Formula; System; Method; Remark; Result
Si(100)-(2×1), with one H on each dimer atom, carrying the product of Mo(PhEt)2 → Mo(PhEt)* + PhEt (with further changes of bonds); reaction MoH2(PhEt)* + H2 → MoH2(H2)* + PhEt, 1.18 nm² surface unit cell, gas-phase pressure of 10 Pa; transition-state theory on r²SCAN+rVV10; "not checked against measurements; a lower path may exist; the precursor's own reaction is doubtful; the products lie above the transition state"; "Arrhenius activation energy referenced to the adsorbed state at 250 °C 1.75 eV; lg(A/s⁻¹) for the forward reaction of the adsorbed reactant, T = 250 °C 11.3; log10(k/s⁻¹) from the adsorbed state at 250 °C -5.5; log10 of the reaction probability at 250 °C -23.2"
hydroxylated α-cristobalite SiO2(101) (4.9 single silanols/nm²); "reaction O-H* + HfCl4 → O-HfCl3* + HCl at a full inhibitor layer of (dimethylamino)trimethylsilane (bound by SiMe3(NMe2) + H* → SiC3H9* + C2H7N; 2.5 per nm²), 1.63 nm² surface unit cell"; rev-vdW-DF2//r²SCAN+rVV10; "not checked against measurements; from a constrained structure, not a true saddle; the true top may be higher"; "apparent barrier (transition state vs. separated reactants) 0.61 eV; E_TS(inhibited) − E_TS(uninhibited), each at its best site 1.23 eV"
amorphous HfO2 with 6.7 F per nm²; reaction F* + HfCp(NMe2)3 → NMe2* + Hf(C5H5)F(NMe2)2 (HfCp(NMe2)3 = (cyclopentadienyl)tris(dimethylamido)hafnium), 1.19 nm² cell; ωB97M-V//r²SCAN+rVV10; "r2SCAN+rVV10 missed its lab check on barriers; one patch of a glass that a learned potential made; the saddle may be that of another motion; the slab has a lower form"; "surface reaction barrier starting from the adsorbed state 1.21 eV; apparent barrier (transition state vs. separated reactants) -1.35 eV"
Si0.5Ge0.5(100) with Si–Ge dimers each carrying OH on the Si and H on the Ge, the OH alternating sides along the row; reaction MoO2Cl2 → MoOCl2(H)* + O* (in which the surface's Si-Ge bond parts, with what it took from the surface in brackets, with further changes of bonds), 1.22 nm² surface unit cell; rev-vdW-DF2//r²SCAN+rVV10; "not checked against measurements; one random arrangement of the alloy; other bonds change too"; reaction energy before product desorption, relative to the separated reactants -1.35 eV
clean distorted cubic-phase TaN(100); inhibitor layer of pyridine (bound by pyridine → C5H4N* + ½ H2), 1.54 nm² surface unit cell; rev-vdW-DF2//r²SCAN+rVV10; "r2SCAN+rVV10 missed its lab check on layers' densities and losses; its electronic state is in doubt; r2SCAN+rVV10's magnetism here may be an artefact"; saturation coverage, until sites run out or further molecules gain over 1.5 eV less than the first 5.2 molecules per nm²
uncovered t-W2N(001), β-Mo2N prototype; "bis(ethylcyclopentadienyl)ruthenium adsorbed on a full inhibitor layer of (dimethylamino)trimethylsilane (bound by SiMe3(NMe2) → SiC5H14N* + ½ H2; 2.0 per nm²), less one molecule per cell,, 1.46 nm² surface unit cell, gas-phase pressure of 10 Pa"; transition-state theory on optB88-vdW//r²SCAN+rVV10; "not checked against measurements; its electronic state is in doubt; the slab has a lower form; with estimated vibrations"; log10 of the equilibrium fractional coverage by the intact molecule at 250 °C, ignoring reactions -4.6
amorphous Si3N4 with surface densities of 4.3 NH2 and 4.3 NH per nm²; "tricarbonyl(trimethylenemethane)ruthenium adsorbed on a full inhibitor layer of phenol (bound by phenol → C6H5O* + H*; 1.7 per nm²), 1.16 nm² surface unit cell"; r²SCAN+rVV10; "not checked against measurements; one patch of a glass that a learned potential made; the slab has a lower form"; E_ads of the molecule (negative = bound) -0.76 eV
rutile SnO2(110), hydroxylated (terminal OH: 4.7 nm⁻², bridging OH: 4.7 nm⁻²); reaction O-H* + MoO2Cl2 → O-MoOCl2(OH)*, 1.29 nm² surface unit cell; r²SCAN+rVV10; "not checked against measurements; other bonds change too; sensitive to the slab's thickness; the product is barely a minimum"; reaction energy before product desorption, relative to the separated reactants -0.82 eV
disordered RuO2 layer on Ru(0001), with 3.8 OH per nm² (a model of ruthenium's native oxide), carrying the product of MoCl5 → MoCl4* + Cl*; H2 adsorbed, 1.57 nm² surface unit cell; rev-vdW-DF2//r²SCAN+rVV10; "not checked against measurements; a structure isn't fully relaxed; its electronic state is in doubt; one patch of a glass that a learned potential made; the precursor's own reaction is doubtful"; E_ads of the molecule (negative = bound) -0.05 eV
Ru(0001) (clean surface); "reaction Ru(tmm)(CO)3 → C7H5O3Ru* + H* (by C-H scission; Ru(tmm)(CO)3 = tricarbonyl(trimethylenemethane)ruthenium) at a full inhibitor layer of FC6H4NH2 (bound by FC6H4NH2 → C6H5NF* + ½ H2; 2.5 per nm²), less one molecule per cell,, 1.57 nm² surface unit cell"; rev-vdW-DF2//r²SCAN+rVV10; not checked against measurements; reaction energy before product desorption, relative to the separated reactants -1.60 eV
W(110) (clean surface); "reaction [C6H6N]* + WOCl4 → Cl* + [C6H6N]WOCl3* at a full inhibitor layer of aniline (bound by aniline → C6H6N* + ½ H2; 2.7 per nm²), 1.48 nm² surface unit cell, gas-phase pressure of 10 Pa"; transition-state theory on r²SCAN+rVV10; "not checked against measurements; each molecule is taken to wait as the bound ion; the adsorbed precursor is ionized, so this holds only at about one per cell; the product can fall back, so it assumes a further step that takes 1 s; with estimated vibrations"; "log10(r_net / s⁻¹) per site at 250 °C, competing reactions neglected -4.1; log10(r_net / s⁻¹) per site at 400 °C, competing reactions neglected -3.4; log10(r_net / s⁻¹) per site at 550 °C, competing reactions neglected -4.3"
bare TiN(100); "reaction [C4H7O2]* + MoO2Cl2 → Cl* + [C4H7O2]MoO2Cl* at a full inhibitor layer of butanoic acid (bound by nPrCOOH → C4H7O2* + ½ H2; 5.6 per nm²), 1.78 nm² cell, gas at 10 Pa"; transition-state theory on rev-vdW-DF2//r²SCAN+rVV10; "not checked against measurements; from a constrained structure, not a true saddle; in the adsorbed product the ligand only bridges to the surface; the constraint may raise the top; with estimated vibrations"; log k_b (base 10, backward reaction, s⁻¹) at 400 °C 7.7
unpassivated (010)-oriented NiSi (Pnma axes, with b the smallest lattice constant); reaction Mo(CO)6 → MoC5O5* + CO*, 1.13 nm² surface unit cell, gas-phase pressure of 10 Pa; transition-state theory on rev-vdW-DF2//r²SCAN+rVV10; "this method missed its lab check on sticking probabilities; the slab has a lower form"; "Arrhenius activation energy referenced to the adsorbed state at 250 °C 1.03 eV; log10(k/s⁻¹) from the adsorbed state at 250 °C 5.0; log k_b (base 10, backward reaction, s⁻¹) at 250 °C -3.1; log10 of the forward turnover frequency in s⁻¹ at 250 °C, neglecting the reverse reaction -0.2"
Ir(111) (clean surface); "reaction MoCl5 → MoCl4* + Cl* at a full inhibitor layer of (dimethylamino)trimethylsilane (bound by SiMe3(NMe2) → SiC5H14N* + ½ H2; 1.9 per nm²), 1.59 nm² surface unit cell"; r²SCAN+rVV10; the inhibitors move aside, over an unknown barrier; "length of the reacting Mo–Cl bond in the transition-state structure 3.68 Å; length of the reacting Mo–Ir bond in the transition-state structure 2.85 Å; length of the reacting Cl–Ir bond in the transition-state structure 2.37 Å"
bare Cu(111); "reaction C8H18O3P* + H2O → OctPO3H2 + OH* at a full inhibitor layer of octylphosphonic acid (bound by OctPO3H2 → PC8H18O3* + ½ H2; 5.4 per nm²), 1.48 nm² cell"; r²SCAN+rVV10; "this method missed its lab check on layers' densities and losses; other bonds change too"; "reaction energy before product desorption, relative to the separated reactants 0.40 eV; reaction energy from the separated reactants to the separated products 1.74 eV; reaction energy for desorption of the gaseous product 1.34 eV"
AlN(0001), with NH2 on three in four of the top Al atoms and NH3 on the rest, carrying the product of Ru(PhEt)(Et-chd) → Ru(PhEt)* + Et-chd; reaction Ru(PhEt)* + H2 → Ru(H2)* + PhEt (with the co-reactant's H-H bond parted), 1.00 nm² cell, gas at 10 Pa; transition-state theory on rev-vdW-DF2//r²SCAN+rVV10; "not checked against measurements; a higher saddle may lie on the way; a lower path may exist; includes a rearrangement of the surface; the polar slab has an unscreened field; the precursor's own reaction is doubtful"; "log10(r_net / s⁻¹) per site at 150 °C, competing reactions neglected -6.3; log10(r_net / s⁻¹) per site at 250 °C, competing reactions neglected -4.3; log10(r_net / s⁻¹) per site at 350 °C, competing reactions neglected -2.9; log10(r_net / s⁻¹) per site at 450 °C, competing reactions neglected -1.9"
Mo(110) (clean surface); "reaction MoO2Cl2 → MoO2Cl* + Cl* at a full inhibitor layer of benzenethiol (bound by PhSH → C6H5S* + ½ H2; 2.0 per nm²), 1.54 nm² surface unit cell, gas-phase pressure of 10 Pa"; transition-state theory on optB88-vdW//r²SCAN+rVV10; "not checked against measurements; the inhibitors move aside, over an unknown barrier; with estimated vibrations"; "Arrhenius activation energy referenced to the adsorbed state at 400 °C 0.47 eV; log10(k/s⁻¹) from the adsorbed state at 400 °C 9.7; log k_b (base 10, backward reaction, s⁻¹) at 400 °C 4.0; log10 of the reaction probability at 400 °C 0.0"
bare a-Al2O3; reaction Mo(PhEt)2 → Mo(PhEt)* + PhEt (Mo(PhEt)2 = bis(ethylbenzene)molybdenum), 1.11 nm² surface unit cell; optB88-vdW//r²SCAN+rVV10; "r2SCAN+rVV10 missed its lab check on barriers; a lower path may exist; crowded by its periodic images; from a constrained structure, not a true saddle; includes a rearrangement of the surface; one patch of a glass that a learned potential made"; surface reaction barrier starting from the adsorbed state 1.26 eV
Co(0001) (clean surface); "reaction Ru(EtCp)2 → Ru(EtCp)* + EtCp* (Ru(EtCp)2 = bis(ethylcyclopentadienyl)ruthenium) at a full inhibitor layer of butylphosphonic acid (bound by BuPO3H2 → PC4H10O3* + ½ H2; 5.4 per nm²), less one molecule per cell,, 1.47 nm² surface unit cell, gas-phase pressure of 10 Pa"; transition-state theory on rev-vdW-DF2//r²SCAN+rVV10; "not checked against measurements; a surface atom is drawn up, over an unknown barrier; from a constrained structure, not a true saddle; with estimated vibrations"; log10(k/s⁻¹) from the adsorbed state at 250 °C -39.7
amorphous MoO3 with an OH density of 4.1 nm⁻², as a model of native Mo oxide; "reaction Hf(NMe2)4 → Hf(NMe2)3* + NMe2* (Hf(NMe2)4 = tetrakis(dimethylamido)hafnium) at a full inhibitor layer of 3-hexyne (bound by hexyne + H* → C6H11*; 2.7 per nm²), less one molecule per cell,, 1.46 nm² surface unit cell"; HSE06-D3(BJ)//r²SCAN+rVV10; "not checked against measurements; a surface atom is drawn up, over an unknown barrier; one patch of a glass that a learned potential made"; reaction energy before product desorption, relative to the separated reactants -1.44 eV
hydroxylated (-111) surface of monoclinic ZrO2, with 4.5 bridging OH groups per nm²; "tetrakis(dimethylamido)zirconium adsorbed on a full inhibitor layer of butanethiol (bound by BuSH + OH* → C4H9S* + H2O; 3.0 per nm²), less one molecule per cell,, 1.33 nm² surface unit cell"; transition-state theory on ωB97M-V//r²SCAN+rVV10; "not checked against measurements; it binds more strongly between the inhibitors; with estimated vibrations"; "molecular desorption activation energy from the local Arrhenius slope at 250 °C 1.72 eV; log10 of the molecular desorption rate constant in s⁻¹ at 150 °C 4.7; log10 of the molecular desorption rate constant in s⁻¹ at 250 °C 8.6; log10 of the molecular desorption rate constant in s⁻¹ at 350 °C 11.2"
Pt(111) (clean surface); "tetrakis(dimethylamido)hafnium adsorbed on a full inhibitor layer of pyridine (bound by pyridine → C5H4N* + ½ H2; 4.2 per nm²), less one molecule per cell,, 1.67 nm² surface unit cell"; transition-state theory on r²SCAN+rVV10; "not checked against measurements; with estimated vibrations"; "molecular desorption activation energy from the local Arrhenius slope at 250 °C 0.87 eV; log10(A_des / s⁻¹) for molecular desorption at 250 °C 19.1; log10 of the molecular desorption rate constant in s⁻¹ at 150 °C 8.8; log10 of the molecular desorption rate constant in s⁻¹ at 250 °C 10.8; log10 of the molecular desorption rate constant in s⁻¹ at 350 °C 12.1"